Calculations on the H–Cu complex (H_{i}–Cu_{Zn}) in zinc monoxide (charge +1, spin 1/2, about Cs symmetry, nucleus: Zn with 4 O at 1.96 to 1.98 Å, 3.37 Å from the atom with the most spin, mean of 2 alike) with r2SCAN on HSE06 geometries yield a ⁶⁷Zn quadrupolar coupling constant CQ of 5.64 MHz and a N↑ − N↓ in the atom's Voronoi cell of 0.002 electrons.

With r2SCAN on HSE06 geometries, we obtain for a Se substitutional on O in monoclinic indium gallium zinc oxide (No. 10) (Ga and Zn ordered in rows, charge +1, spin 1/2, on the O site with 2 Ga and 2 Zn at a mean 2.03 Å, about Cs symmetry, nucleus: Zn with 4 O at 1.90 to 2.03 Å and 1 Se at 2.51 Å, 2.51 Å from the atom with the most spin) (remark: this charge is never the stable one) a ⁶⁷Zn quadrupolar coupling constant CQ of -8.89 MHz and a N↑ − N↓ in the atom's Voronoi cell of 0.052 electrons.